Calculated properties

Calculations on AgO4I [I-42m] (+0.5% biaxial strain in the (001) plane) with vdW-DF-C09 yield an E(ε) − E(0) of 0.213 meV atom⁻¹ and a mean in-plane stress σ$_∥$ (positive = tensile) of 0.442 GPa. With MACE-MPA-0 (machine-learned potential), we obtain for ScInGaAlO$_6$ [R3] (-3% isotropic strain within the (0001) plane) an E(ε) − E(0) of 24.19 meV atom⁻¹ and a mean in-plane stress σ$_∥$ (positive = tensile) of -12.18 GPa.